Calculated properties

rev-vdW-DF2 gives the dissociation of adsorbed IrF6 into adsorbed IrF5 and F on O-precovered Ir(211) (7.3 O atoms per nm²) (periodic surface cell of 1.09 square nanometres) (remark: the layer rearranges into a higher form than its reference, and a lower one may exist) a Ir-F distance in the transition state (breaking bond) of 2.71 Å, a magnitude of the transition state's imaginary frequency (rigid slab) of 70 cm-1, a net Bader charge on the adsorbate in the transition state of -1.19 e and a zero-point correction to the forward barrier of -0.01 eV.

r²SCAN gives Cd on Ga's site next to a vacancy of N in wurtzite GaN (space group P63mc) (charge 0) (remark: the vacancy's electrons may be shared out unevenly) a Bader charge of Ga (mean over 2 atoms 2.3 Å from the defect's centre) of 1.30 e, a Bader charge of Ga (one atom 2.4 Å from the defect's centre) of 1.33 e, a Bader charge of N (mean over 3 atoms 2.7 Å from the defect's centre) of -1.58 e, a Bader charge of N (one atom 3.1 Å from the defect's centre) of -1.59 e, a Bader charge of Ga (one atom 3.1 Å from the defect's centre) of 1.61 e and a Bader charge of N (mean over 3 atoms 3.3 Å from the defect's centre) of -1.60 e.

RPBE//r2SCAN+rVV10 predicts that the reaction Sc(HCOO)3* → Sc vacancy + Sc(HCOO)3(g) at a top Sc atom (originally bonded to 6 F) on ScF3(100) (6-fold coordinated site) (in-plane supercell area: 1.62 nm2) (remark: not checked against measurements; a state may be metastable; includes a rearrangement of the surface; the vacancy's form may be peculiar to r2SCAN+rVV10) has a desorption energy of the etch product of 3.36 eV.

r²SCAN gives an In atom (bonded to 6 O at 2.10 to 2.40 Å) in amorphous indium gallium zinc oxide with an atomic ratio of In:Ga:Zn = 4:1:1 (pristine, quenched model 5) (remark: such values missed their lab check, which had only other elements; a learned potential made the glass) a quadrupole coupling C_Q of ¹¹⁵In of -114 MHz and a field-gradient asymmetry η of 0.64.

LAK on r2SCAN geometries gives an O atom (bonded to 1 In, 1 Ga and 1 Zn; 2.98 Å from the defect) at an O vacancy with one H 3.6 Å away (charge -1; as H on metal; the missing O was bonded to 2 In and 1 Zn; the metals nearest to the vacant site are Zn at 1.4 Å, Ga at 1.5 Å, In at 2.4 Å, Zn at 2.9 Å and Zn at 3.5 Å) in non-crystalline InGaZnO4 formed by cooling at 3 kelvin per picosecond (remark: such values missed their lab check; a learned potential made the glass; metals trap two of the electrons, and in HSE06 such forms are almost never as stable as charge +1) a quadrupole coupling C_Q of ¹⁷O of 3.96 MHz.

HSE06 gives the V_Si–B_C complex in 4H-SiC (space group P63mc) (hk configuration, Si(h) and C(k) sites, total magnetic moment 2 μ_B for q = -1 and 1 μ_B for q = -2) (remark: the same atoms are lower as another defect; such values missed their lab check) an emission width at 0 K (hole capture at charge -2) of 0.37 eV.

harmonic transition-state theory on optB88-vdW//rev-vdW-DF2 predicts that the reaction Al(EtCp)(CH3)* → Al(EtCp)* + CH3* on Al/Ru-terminated RuAl(110) (remark: the same calculation in rev-vdW-DF2 missed its lab check on barriers) has a log10 of the backward rate constant in s⁻¹ (300 °C, per site at unit coverages) of 8.7.

LAK on r2SCAN geometries predicts that an O atom (bonded to 2 In and 1 Ga; 2.58 Å from the defect) at interstitial H (charge -1; as H on metal; nearest metals Ga at 1.6 Å, Ga at 1.8 Å, Ga at 2.8 Å, In at 3.0 Å and Ga at 3.2 Å) in amorphous indium gallium zinc oxide with an atomic ratio of In:Ga:Zn = 1:2:1 (remark: such values missed their lab check; a learned potential made the glass; usually not the lowest form at this charge) has a quadrupole coupling C_Q of ¹⁷O of 4.49 MHz.

HSE06 on r2SCAN geometries gives an O atom (bonded to 4 In; 3.16 Å from the defect) at interstitial H (charge +1; as a hydroxyl; nearest metals Zn at 2.4 Å, Zn at 2.6 Å, In at 2.7 Å, In at 2.9 Å and In at 2.9 Å) in non-crystalline In-Zn oxide of metal composition In:Zn = 2:1 (remark: such values missed their lab check; a learned potential made the glass) a quadrupole coupling C_Q of ¹⁷O of -2.98 MHz.

HSE06 on r2SCAN+rVV10 geometries gives polar orthorhombic (Pca21) Hf0.5Zr0.5O2 with Ca on 6.25% of the cation sites and compensating vacancies on 3.12% of the O sites ((111) thin film, +2% epitaxial strain, one Hf15Zr15Ca2O62 SQS supercell, lowest unconstrained path found for ferroelectric switching of 32 f.u.) a calculated band gap (at the transition state) of 5.10 eV.

PBEsol predicts that the solute Mo on the (110) surface of W (space group Im-3m) (unreconstructed, with the step along [1-11], on the vicinal (5 4 -1) surface with terraces 11.6 Å wide, one Mo per 8.2 Å of step, with Mo in place of a step-edge W atom) has a height above the unrelaxed step edge of -0.15 Å, an offset from the unrelaxed step edge towards the lower terrace of -0.12 Å and a shortest Mo-W distance of 2.54 Å.

r2SCAN molecular dynamics gives the recoil ejection of O from the surface of bare tetragonal SrTiO3(001), SrO-ended (kick along the outward normal to the O atom, which has 1 O-Ti and 4 O-Sr bonds to the surface and is outermost, 1.21 nm² cell at 0 K, one trajectory after a recoil of 10.05 eV) (remark: the fragment may still share charge with the slab where its flight was stopped) a rise of the O (at 45.57 fs) of 3.57 Å and a rise of the O (at 53.79 fs) of 4.02 Å.

B3LYP-D4/C-PCM gives the first intermediate in silicon nitride etching by aqueous H3PO4, modeled as Si-N cleavage in the Si(OH)3-NHSi(OH)3 cluster (3 further explicit waters, etchant at 1 mol/L, associative path; at this point: adduct) a Si-N distance (bond to the leaving group) of 2.033 Å.

PBEsol predicts that a 5-atom Sb cluster on Si(100)-(2×1):H with one H on each dimer atom (minimum-energy configuration found, non-reacted with the surface) (remark: the same calculation in r2SCAN+rVV10 missed its lab check) has a binding energy per atom against free atoms (positive if bound) of 2.53 eV.

rev-vdW-DF2 predicts that an ordered monolayer of the alcohol C12H26O (R-OH → RO* + ½ H2, R = dodecyl) on pristine Au(111) (4.58 molecules per square nanometre, with 1 in the computational cell) (remark: this kind of calculation missed its lab check; such changes were mostly too negative; without the herringbone reconstruction) has a change in work function on coating of -0.93 eV.

r2SCAN molecular dynamics predicts that the recoil ejection of HfF3 from the surface of fluorinated monoclinic HfO2(001), with 7.6 bridging F per nm², then modified (O replaced by 2 F: 0.9 per nm²) (kick along the outward normal to the group HfF3 as a whole with ligands that it shared with its neighbours, which has 4 Hf-O and 3 F-Hf bonds to the surface and whose Hf lies 2.30 Å below the highest atom, 1.06 nm² cell at 0 K, one trajectory after a recoil of 23.94 eV) (remark: may be off, as the trajectory didn't conserve energy well) has a gain in potential energy (at 13.29 fs) of 2.92 eV, a gain in potential energy (at 26.16 fs) of 5.76 eV, a gain in potential energy (at 39.89 fs) of 7.74 eV, a gain in potential energy (at 54.9 fs) of 9.12 eV, a gain in potential energy (at 72.59 fs) of 11.36 eV and a gain in potential energy (at 90.39 fs) of 11.25 eV.